DFT (r2SCAN) predicts that Fe2Co2Pd (I4/mmm) has a lowest zone-center optical phonon frequency (negative if imaginary) of 137.5 1/cm.
PET-MAD-S 1.6 (machine-learned potential) predicts that La6Ag2Zn (P-3m1) has a lowest zone-center optical phonon frequency (negative if imaginary) of 27.88 1/cm.
PET-OMAD-S (machine-learned potential) predicts that BaCa₂Mg (#123) has a lowest zone-center optical phonon frequency (negative if imaginary) of 57.37 1/cm.
DFT (r2SCAN) predicts that Co₃Ga₂ (#123) (remark: doubtful) has a lowest zone-center optical phonon frequency (negative if imaginary) of 82.03 1/cm.